Relaxed structures from a DFT study of interstitial O near the interface of SiO2 on the polar faces of Al0.25Ga0.75N

They can include metastable forms and reference structures, such as a clean host or a free molecule. Learned potentials proposed many of the starting structures, and made any amorphous part.

A periodic cell (Al40Ga118H12N150O147Si66), relaxed in HSE06:
533
Lattice="11.0371 11.4701 0 -11.9201 11.4701 0 0.8757 -0.6175 24.9292" pbc="T T T"
N -2.976 7.177 0.475
N -9.17 8.834 0.453
N -3.399 18.649 0.506
N 4.629 11.028 0.633
N -6.851 11.061 0.597
N -2.076 4.156 0.693
N 0.166 6.467 0.715
N -6.052 7.923 0.696
N 5.421 7.93 0.69
N -2.516 15.621 0.695
N 5.794 16.35 0.744
N 2.855 17.175 0.725
N -0.274 17.91 0.719
N 3.278 5.741 0.753
N -3.694 10.312 0.849
N 1.429 11.836 0.84
N -5.678 16.362 0.76
N -1.098 1.136 0.941
N 1.043 3.403 0.863
N 2.332 8.831 0.88
N -0.711 9.571 0.874
N 7.792 10.32 0.87
N -10.023 11.893 0.874
N -1.554 12.598 0.947
N -4.695 13.37 0.879
N 6.786 13.37 0.876
N 0.598 14.855 0.863
N -1.152 21.038 0.851
N 3.69 14.138 0.959
N -7.779 14.164 0.97
Ga -3.454 5.406 1.243
Ga -7.379 9.296 1.219
Ga -1.61 19.185 1.247
Ga -0.325 4.707 1.334
Ga -1.187 7.718 1.251
Ga -4.256 8.502 1.305
Ga 7.231 8.502 1.313
Al -10.412 10.07 1.281
Ga -8.163 12.319 1.325
Ga 3.297 12.286 1.316
Ga -0.763 16.163 1.345
Ga -3.888 16.876 1.254
Ga 1.486 18.498 1.271
Ga -2.463 2.392 1.413
Ga 2.8 3.974 1.447
Al 5.02 6.174 1.387
Ga 1.905 6.974 1.393
Ga 4.183 9.297 1.383
Al 1.02 10.087 1.414
Al -1.999 10.853 1.447
Al 9.497 10.856 1.446
Ga -5.124 11.549 1.355
Ga 6.358 11.554 1.363
Al 0.154 13.112 1.449
Ga -2.909 13.862 1.418
Ga 2.352 15.431 1.43
Al 4.579 17.633 1.377
Al 0.602 1.66 1.463
Ga -6.006 14.641 1.515
Ga 5.465 14.63 1.504
N -3.442 5.45 3.237
N -1.203 7.721 3.23
N -7.366 9.226 3.222
N -3.878 16.921 3.248
N -1.634 19.192 3.222
N 0.67 21.456 3.201
N 0.634 1.648 3.326
N -0.306 4.696 3.286
N 5.011 6.221 3.297
N 1.968 6.997 3.348
N -4.315 8.481 3.255
N 7.169 8.48 3.267
N 4.144 9.226 3.341
N 1.098 9.987 3.289
N -2.034 10.791 3.32
N 9.454 10.795 3.318
N -5.142 11.557 3.306
N 6.341 11.561 3.316
N -8.185 12.325 3.296
N 3.285 12.314 3.295
N 0.195 13.106 3.317
N -0.746 16.159 3.29
N 4.568 17.685 3.277
N 1.537 18.482 3.258
N 2.815 3.999 3.38
N -2.941 13.875 3.36
N 8.538 13.877 3.354
N -6.005 14.674 3.425
N 5.471 14.672 3.415
N 2.372 15.464 3.364
Ga -2.084 4.212 3.922
Al 3.275 5.741 3.948
Ga 0.153 6.476 3.914
Ga -2.968 7.219 3.898
Al -6.052 7.986 3.862
Al 5.451 7.975 3.917
Al 2.396 8.755 3.942
Ga -0.71 9.498 3.899
Ga -3.82 10.271 3.918
Ga 7.669 10.273 3.92
Ga -6.9 11.017 3.92
Ga -9.963 11.8 3.878
Ga 1.515 11.81 3.915
Ga -1.59 12.592 3.929
Ga 9.89 12.596 3.929
Ga 3.684 14.121 3.947
Ga 0.592 14.903 3.942
Ga -2.524 15.68 3.928
Al -5.592 16.445 3.927
Al 5.881 16.444 3.917
Al 2.825 17.217 3.908
Ga -0.268 17.95 3.877
Ga -3.394 18.69 3.898
Al 1.949 20.229 3.881
Ga -1.127 20.973 3.864
Ga 1.033 3.441 3.95
Ga 4.59 11.035 3.96
Ga -4.705 13.34 3.974
Ga 6.777 13.345 3.973
Ga -7.792 14.123 3.956
N 3.246 5.751 5.842
N -2.955 7.245 5.85
N -6.059 8.025 5.774
N 5.433 8.016 5.815
N -0.706 9.51 5.836
N -9.977 11.811 5.823
N 1.502 11.816 5.849
N -5.586 16.441 5.823
N 5.888 16.443 5.813
N 2.796 17.226 5.81
N 1.967 20.209 5.809
N -1.137 20.983 5.812
N 0.998 3.446 5.881
N -2.034 4.216 5.87
N 0.182 6.45 5.877
N 2.41 8.738 5.854
N -3.853 10.307 5.875
N 7.63 10.308 5.879
N -6.876 11.007 5.885
N 4.606 11.016 5.914
N -1.595 12.581 5.865
N 9.884 12.584 5.864
N -4.723 13.307 5.908
N 6.756 13.311 5.907
N -7.8 14.118 5.894
N 3.677 14.119 5.887
N 0.557 14.912 5.874
N -2.473 15.684 5.874
N -0.248 17.921 5.85
N -3.386 18.715 5.852
Al 1.932 6.975 6.438
Al -7.331 9.252 6.445
Ga 9.44 10.782 6.445
Ga 2.342 15.429 6.45
Al 1.492 18.453 6.418
Ga 0.622 1.622 6.47
Ga 2.784 3.953 6.464
Al -0.295 4.693 6.462
Ga -3.397 5.463 6.514
Ga 5.025 6.24 6.522
Ga -1.18 7.742 6.474
Ga -4.303 8.506 6.495
Ga 7.192 8.506 6.509
Al 4.157 9.253 6.464
Ga 1.056 10.035 6.469
Ga -2.048 10.784 6.455
Al -5.152 11.555 6.483
Al 6.336 11.56 6.492
Ga -8.216 12.309 6.478
Ga 3.263 12.316 6.494
Ga 0.176 13.097 6.48
Ga -2.932 13.867 6.455
Ga 8.547 13.869 6.454
Ga -6.017 14.656 6.49
Ga 5.46 14.658 6.484
Al -0.731 16.166 6.451
Ga -3.832 16.933 6.518
Ga 4.574 17.718 6.494
Ga -1.607 19.214 6.458
Ga 0.621 21.503 6.452
N -0.294 4.663 8.342
N 1.933 6.955 8.337
N -0.732 16.137 8.335
N 1.493 18.433 8.322
N 0.654 1.577 8.413
N 2.813 3.916 8.396
N -1.202 7.771 8.415
N -7.296 9.23 8.359
N 4.189 9.231 8.373
N -10.407 10.094 8.417
N 1.067 10.095 8.428
N -2.038 10.768 8.388
N 9.447 10.767 8.381
N -5.157 11.576 8.378
N 6.328 11.579 8.384
N -8.244 12.353 8.432
N 3.234 12.357 8.442
N 0.209 13.05 8.419
N -2.938 13.855 8.373
N 8.541 13.855 8.372
N -6.05 14.698 8.444
N 5.427 14.699 8.438
N 2.37 15.391 8.384
N -1.636 19.241 8.404
N -3.441 5.443 8.465
N -6.414 6.247 8.488
N 5.069 6.243 8.508
N -4.343 8.481 8.458
N 7.145 8.481 8.469
N -3.879 16.913 8.47
Ga 0.117 6.46 8.938
Ga 2.387 8.76 8.904
Al -7.799 14.145 8.938
Al 3.677 14.151 8.933
Ga -0.319 17.932 8.934
Ga 1.946 20.232 8.909
Ga 1.035 3.389 9.037
Ga -2.061 4.164 9.015
Ga 3.284 5.679 9.033
Ga -3.818 10.281 8.997
Ga 7.668 10.283 8.998
Ga -6.914 11.039 9.018
Ga 4.568 11.042 9.021
Al -9.961 11.839 9.041
Al 1.515 11.84 9.047
Ga -1.609 12.572 8.973
Ga 9.873 12.572 8.967
Ga -4.707 13.379 9.015
Ga 6.772 13.383 9.016
Ga 0.594 14.862 9.034
Ga -2.499 15.634 9.014
Ga 2.839 17.155 9.021
Ga -2.965 7.239 9.102
Al -6.053 8.007 9.144
Ga -0.7 9.538 9.078
Al -5.593 16.42 9.14
Al 5.88 16.423 9.129
Ga -3.397 18.707 9.104
Ga -1.137 21.007 9.07
Al 5.432 8.006 9.152
N 2.364 8.685 10.831
N -7.832 14.195 10.773
N 3.644 14.2 10.767
N 1.921 20.159 10.845
N -2.044 4.106 10.924
N 0.157 6.487 10.859
N -3.781 10.29 10.912
N 7.701 10.292 10.912
N -1.618 12.585 10.873
N 9.861 12.587 10.869
N -2.483 15.574 10.925
N -0.282 17.956 10.858
N 0.993 3.31 10.981
N 3.208 5.722 11.013
N -2.943 7.241 11.04
N -6.946 11.021 11.004
N 4.533 11.024 11.007
N -9.927 11.857 10.992
N 1.55 11.856 10.995
N -4.662 13.384 10.962
N 6.815 13.387 10.963
N 0.552 14.78 10.978
N 2.764 17.194 11.003
N -3.378 18.709 11.041
N -6.134 8.078 11.135
N 5.349 8.077 11.139
N -0.648 9.579 11.073
N -5.603 16.401 11.102
N 5.871 16.405 11.089
N -1.089 21.049 11.069
Al 1.879 6.953 11.151
Al 1.438 18.424 11.161
Al 0.55 1.54 11.548
Ga -0.281 4.674 11.519
Ga -2.044 10.831 11.537
Ga 9.439 10.833 11.53
Ga -5.125 11.582 11.504
Ga 6.356 11.583 11.503
Ga -8.117 12.467 11.482
Ga 3.359 12.471 11.475
Al -2.896 13.838 11.543
Al 8.582 13.84 11.541
Ga -0.72 16.142 11.519
Ga 2.751 3.892 11.643
Al -7.534 9.334 11.65
Al 3.944 9.33 11.632
Ga -10.3 10.05 11.557
Ga 1.182 10.043 11.558
Al 0.108 13.009 11.55
Ga -6.095 14.549 11.568
Ga 5.38 14.555 11.561
Ga 2.309 15.364 11.64
Ga -3.32 5.407 11.652
Ga -1.145 7.737 11.732
Ga -4.259 8.54 11.672
Ga 7.226 8.54 11.669
Ga -3.755 16.875 11.661
Ga -1.583 19.207 11.734
Ga 4.974 6.217 11.801
Ga 4.529 17.688 11.791
O -6.833 13.457 13.019
O 4.631 13.478 13.015
O -8.786 9.726 13.106
O 2.669 9.707 13.07
O 0.236 0.952 13.163
H 2.802 3.79 13.167
O -0.208 12.423 13.166
O -2.608 13.606 13.234
O 8.873 13.606 13.231
H 2.363 15.262 13.164
O -0.11 5.161 13.252
H -0.941 7.854 13.25
O -4.99 11.397 13.272
O 6.499 11.391 13.27
O -0.546 16.615 13.256
H -1.371 19.32 13.253
O -2.798 5.251 13.369
O -3.951 8.918 13.438
O 7.549 8.914 13.432
O -3.231 16.72 13.377
O 4.963 6.073 13.631
O 4.512 17.529 13.619
O -2.4 11.044 13.704
O 9.088 11.045 13.712
Si -1.625 12.553 13.94
Si 9.858 12.558 13.939
Si -3.983 10.411 14.015
Si 7.51 10.406 14.011
Si -1.412 5.25 14.18
Si -1.845 16.702 14.189
Si -6.716 13.738 14.629
Si 4.756 13.765 14.621
O 3.266 7.708 14.684
Si -8.479 9.273 14.688
Si 2.974 9.282 14.653
O 2.804 19.16 14.658
O -5.549 14.881 14.782
O 5.922 14.908 14.766
O -7.09 10.031 14.932
O 4.346 10.083 14.871
Si 4.132 6.362 14.979
Si 3.677 17.822 14.964
O -8.199 14.173 15.106
O 3.282 14.179 15.141
O -1.32 4.016 15.213
O 3 5.221 15.248
O -1.423 6.566 15.159
O -1.76 15.465 15.219
O 2.544 16.685 15.239
O -1.84 18.01 15.18
O -0.851 1.47 15.471
O -4.556 10.48 15.536
O 6.913 10.462 15.523
O -6.318 12.48 15.544
O 5.195 12.506 15.51
O -1.299 12.921 15.476
O 1.153 3.239 15.668
O 1.787 9.568 15.711
O 0.708 14.688 15.687
Si 2.692 3.731 15.802
O -9.604 9.56 15.817
Si -6.099 10.915 15.848
Si 5.373 10.934 15.782
Si 2.238 15.206 15.822
O -3.756 5.587 15.882
O -4.181 17.047 15.899
Si -0.411 2.962 15.992
Si -0.859 14.41 16.005
Si -4.808 15.534 16.076
Si 6.665 15.543 16.066
O -6.451 6.562 16.33
Si -2.571 6.668 16.273
Si -2.99 18.126 16.291
O 5.037 6.561 16.35
O -2.921 8.251 16.519
O 8.625 8.254 16.516
O -0.686 9.688 16.542
O -1.011 21.111 16.639
O -3.789 14.471 16.741
O 7.692 14.488 16.73
Si 0.841 9.398 17.033
O -5.999 15.721 17.161
O 5.475 15.727 17.153
Si 0.515 20.862 17.159
Si -2.093 9.403 17.317
Si 9.461 9.383 17.339
O 4.893 10.609 17.273
O 3 3.724 17.367
O -6.552 10.58 17.352
O 2.522 15.244 17.391
O -0.853 3.07 17.557
O -2.969 10.733 17.636
O 8.607 10.74 17.605
O -1.305 14.507 17.571
Si 5.566 5.74 17.681
O -2.038 6.174 17.72
O 0.908 7.913 17.733
Si 5.128 17.223 17.661
O -2.482 17.642 17.75
O 0.63 19.404 17.905
Si -2.405 2.974 18.06
O 1.31 10.545 18.099
Si -2.858 14.422 18.077
O -10.072 10.535 18.238
O -4.581 6.269 18.486
O 6.892 6.252 18.517
Si 3.082 4.581 18.71
O 4.35 5.596 18.726
Si 2.67 16.072 18.748
O 3.927 17.096 18.723
O 1.758 5.516 18.817
O -1.62 8.937 18.799
Si 4.94 11.068 18.81
O -2.065 20.377 18.839
Si -3.066 5.778 18.905
Si -6.576 11.032 18.901
Si 8.033 11.519 18.927
O -3.048 13.047 18.878
O 8.465 13.061 18.852
Si -3.51 17.232 18.933
Si -3.498 11.511 18.977
O 4.043 12.401 19.031
O 1.364 17.001 18.965
O -2.899 4.167 19.056
Si 1.294 7.045 19.075
O 6.455 11.453 19.114
O -7.489 12.367 19.067
O -3.345 15.621 19.066
O -5.068 11.452 19.225
Si 0.932 18.53 19.264
O 2.586 7.828 19.64
O 4.457 9.76 19.645
Si 1.177 11.113 19.622
O 3.299 3.424 19.809
O -7.065 9.745 19.776
Si -10.261 11.076 19.769
O 2.935 14.899 19.817
O 1.648 12.638 19.864
O 2.085 1.146 20.006
Si 3.13 13.312 20.03
O 2.172 19.258 19.995
Si -1.545 9.852 20.142
O -0.34 10.92 20.108
Si -8.363 13.32 20.068
O 0.087 6.898 20.172
Si 9.923 9.836 20.173
O 8.629 10.781 20.241
O 11.16 10.862 20.179
O -2.582 6.516 20.25
O -2.861 10.76 20.265
O -3.017 17.942 20.292
O -0.351 18.375 20.263
Si 3.22 9.083 20.413
O 2.09 10.215 20.595
Si -8.225 9.089 20.707
O -9.379 10.214 20.807
Si -1.286 7.132 21.004
Si -1.742 18.594 21.051
O -1.4 8.727 21.273
O -1.913 20.185 21.311
O 3.878 13.279 21.457
O -7.535 13.359 21.451
O 3.525 8.541 21.902
O -6.184 11.176 22.106
O 5.318 11.156 22.128
O -7.842 8.631 22.223
O -1.396 6.462 22.51
Si -6.652 12.632 22.574
Si 4.792 12.591 22.581
O -1.797 17.945 22.567
O 1.355 7.384 23.123
O 6.151 8.587 23.11
Si 2.527 8.459 23.152
O -5.327 8.635 23.187
O 4.91 15.662 23.23
O -0.012 4.322 23.317
O 2.734 4.793 23.35
O -5.371 13.336 23.287
O 5.98 13.399 23.335
O -0.453 15.763 23.304
O 2.316 16.185 23.349
O 1.115 18.795 23.274
O -1.247 1.931 23.384
O -2.704 4.09 23.392
O -4.07 6.261 23.399
O 4.892 6.377 23.369
O -1.71 13.386 23.387
O -3.155 15.537 23.399
O -4.455 17.709 23.433
O 1.561 0.878 23.521
O 1.931 9.94 23.452
Ga -5.451 10.377 23.531
O -6.702 15.355 23.464
O -2.724 8.334 23.553
O 8.749 8.337 23.597
O -1.129 10.348 23.647
Ga 5.992 10.3 23.556
O 10.324 10.366 23.638
O -3.707 10.899 23.581
O 7.727 10.884 23.618
O 1.102 12.412 23.566
O 4.246 18.078 23.556
Si 2.275 19.851 23.554
Ga 1.169 5.638 23.676
Si -2.512 6.749 23.654
O -9.415 9.881 23.681
O 3.675 12.13 23.741
O -7.783 12.19 23.734
Ga -4.914 15.12 23.738
Ga 6.57 15.165 23.716
Ga 0.752 17.047 23.69
Si -2.925 18.227 23.696
Si -1.266 3.471 23.805
Si -5.319 7.23 23.85
Si 6.183 7.201 23.821
Si -1.716 14.927 23.805
Ga -0.183 0.598 23.889
Si 4.203 5.021 23.878
Ga -0.642 12.065 23.895
Si 3.768 16.546 23.853
Si -2.603 9.852 24.009
Si 8.861 9.862 24.029
Si -9.17 11.436 24.044
Si 2.259 11.418 24.01
O 3.577 8.24 24.416
H 1.951 2.765 24.769
H 0.136 9.058 24.784
H -3.858 12.723 24.784
H 7.623 12.712 24.781
H 1.497 14.212 24.769
H -0.335 20.512 24.761
H -6.856 13.616 24.886
H 4.653 13.554 24.874
